Compound  Space group  Theory  Result
Ni2CuBi4  Cmcm, No. 63  r2SCAN+rVV10  mean Bader basin volume (Ni) 12.7 Å³; mean Bader basin volume (Cu) 15.7 Å³; mean Bader basin volume (Bi) 29.5 Å³
ZnAl2(SeO3)4  Pc, No. 7  DFT-r2SCAN  shear modulus 36.9 GPa; Young's modulus 94.0 GPa; Poisson ratio 0.27; density 4.22 g/cm³; hydrostatic bulk modulus 68.7 GPa; universal anisotropy index 0.36
Li6WO6  R-3, No. 148  r2SCAN + spin-orbit coupling  r2SCAN gap with the coupling 3.81 eV
Ca4AuInN2  Amm2, No. 38  DFT-r2SCAN  plasma frequency 2.16 eV; rms Fermi velocity 4.00 ×10⁵ m/s; resistivity times mean free path 51.5 ×10⁻¹⁶ Ω m²; lowest plasma frequency 0.48 eV; highest plasma frequency 3.01 eV; resistivity times mean free path along best axis 31.1 ×10⁻¹⁶ Ω m²